Simulation summary

Compound, Space group, Case, Functional, Remark, Result
PbCd2Se3, C2/c, "neutral F interstitial, 36-atom cell", HSE, -, computed largest spacing between adjacent energy levels near the Fermi level 0.694 eV; computed ε(lowest unoccupied) − ε(highest occupied) 0.000 eV
cubic Ba2OsInO6, Fm-3m, "neutral In vacancy, supercell size: 40 atoms", HSE, not the ground state; doubtful, computed largest spacing between adjacent energy levels near the Fermi level 1.453 eV; computed ε(lowest unoccupied) − ε(highest occupied) 1.453 eV; total spin moment per cell 3 μ_B; largest atomic spin magnetic moment 2.163 μ_B